Computed values

At the DFT-PBEsol level, SrRu$_2$SiP (I4mm) shows a formation energy of -0.84 eV per atom.
At the DFT-r2SCAN level, InAl$_4$P$_2$Sb$_3$ (Cm) shows a formation energy of -0.37 eV per atom.
According to MS1, Y$_2$Sc$_2$CSb$_2$ (I4/mmm) (remark: doubtful: it includes the strain energy of another functional's geometry) has a formation energy of -0.99 eV per atom.
At the MACE-MPA-0 (machine-learned potential) level, ordered Ba$_{0.5}$Sr$_{0.5}$Cl$_2$ (R$\bar{3}$m) shows a formation energy of -2.65 eV per atom.
At the AM05 level, TiGeO$_4$ (P2$_1$/c) (remark: doubtful: it includes the strain energy of another functional's geometry) shows a formation energy of -2.30 eV per atom.
At the revTPSS level, LaTa$_2$Ir$_2$ intermetallic (I4/mmm) shows a formation energy of -0.48 eV per atom.
At the DFT-HSE06 level, Ir8Ni (I4/mmm) (remark: doubtful: it includes the strain energy of another functional's geometry) shows a formation energy of 0.06 eV per atom.
At the r2SCAN-L level, Pd3Au2Al (Cmmm) (remark: doubtful: it includes the strain energy of another functional's geometry) shows a formation energy of -0.43 eV per atom.
At the MACE-MPA-0 (machine-learned potential) level, the nickel aluminum phosphide Ni$_2$AlP (P2$_1$/c) shows a formation energy of -0.55 eV per atom.
At the DFT-r2SCAN level, Al3BAsP3 (Cm) shows a formation energy of -0.50 eV per atom.
At the DFT-HSE06 level, ordered CdS$_{0.8}$Se$_{0.2}$ (R$\bar{3}$m) (remark: doubtful: it includes the strain energy of another functional's geometry) shows a formation energy of -0.64 eV per atom.
At the DFT-PBEsol level, WMoSi$_2$C$_4$ (P3m1) shows a formation energy of 0.19 eV per atom.